Within r2SCAN+rVV10, Ca2In4Bi3 (space group C2/m) is found to have a hyperbolic window width of 0.00 eV and an average imaginary part of the interband relative permittivity (800–2500 nm) of 62.

Within r2SCAN+rVV10, C2H7B7ClIP2 (space group P21/c) is found to have a nearest-neighbour bond length d(C–H) of 1.09 Å, a nearest-neighbour bond length d(H–B) of 1.18 Å, a nearest-neighbour bond length d(C–B) of 1.61 Å, a shortest B–B distance of 1.73 Å, a nearest-neighbour bond length d(B–Cl) of 1.79 Å and a nearest-neighbour bond length d(C–P) of 1.87 Å.

orthorhombic Hf₂MoZn₂ (space group Cmmm) was studied in r2SCAN, where its interband part of Im ε(ω) at a photon energy of 0.5 eV equals 36, its interband part of Im ε(ω) at a photon energy of 0.75 eV equals 30, its interband part of Im ε(ω) at a photon energy of 1 eV equals 36, its interband part of Im ε(ω) at a photon energy of 1.25 eV equals 27, its interband part of Im ε(ω) at a photon energy of 1.5 eV equals 17 and its interband part of Im ε(ω) at a photon energy of 2 eV equals 12.

trigonal K₃NpTi₂O₈ (space group P-3m1) was studied in r2SCAN+U, where its average Bader volume per K atom equals 19.6 Å^3, its average Bader volume per Np atom equals 14.9 Å^3, its average Bader volume per Ti atom equals 8.5 Å^3 and its average Bader volume per O atom equals 17.8 Å^3.

Within HSE06, rhombohedral ordered Rb₀.₅Li₀.₅TlCl₄ (space group R32) is found to have a calculated band gap Eg of 3.4 eV.

tetragonal AcSbS (space group P4/nmm) was studied in r2SCAN+rVV10, where its volume equals 28 Å³ per atom.

hexagonal Sc₃NiAu₂Zn₃ (space group P-62m) was studied in r2SCAN, where its nearest-neighbour bond length d(Ni–Zn) equals 2.48 Å, its nearest-neighbour bond length d(Au–Zn) equals 2.72 Å and its nearest-neighbour bond length d(Sc–Ni) equals 2.72 Å.

The 155Gd Mössbauer spectrum of GdNi2B2C (space group I4/mmm) was studied in r2SCAN, where its Gd IS (vs. SmPd₃ source) equals 0.56 mm/s, its gadolinium nuclear quadrupole coupling e²Qq equals 6.30 mm/s, its electric field gradient Vzz at Gd equals 14.3 ×10²¹ V/m² and its Gd-site field-gradient asymmetry parameter equals 0.00.

Within r2SCAN, rhombohedral Y₂Co₅Ga₂ (space group R-3m) is found to have a plasma energy ħω_p of 2.09 eV, a root mean square (RMS) electron velocity on the Fermi surface of 2.06 ×10⁵ m/s, a λ × ρ0 of 26.2 ×10⁻¹⁶ Ω m², a smallest principal plasma frequency of 1.85 eV, a largest principal plasma frequency of 2.50 eV and a ρ0λ along the best axis of 19.7 ×10⁻¹⁶ Ω m².

Within r2SCAN, trigonal CsTlIrF₆ (space group P312) is found to have an E_f of -2.1 eV per atom.

tetragonal BaMnFeAs₂ (space group I-4m2) was studied in r2SCAN, where its electric field gradient Vzz at Ba equals -4.83 ×10²¹ V/m², its Ba-site field-gradient asymmetry parameter equals 0.56, its magnitude of the Ba quadrupole coupling constant equals 27.6 MHz, its highest zero-field quadrupole resonance frequency of the Ba nuclei equals 14.5 MHz, its electric field gradient Vzz at Mn equals 3.49 ×10²¹ V/m² and its Mn-site field-gradient asymmetry parameter equals 0.02.

Na3PaGe2Te6 (space group C2/m) was studied in r2SCAN+rVV10, where its volume equals 30 Å³ per atom.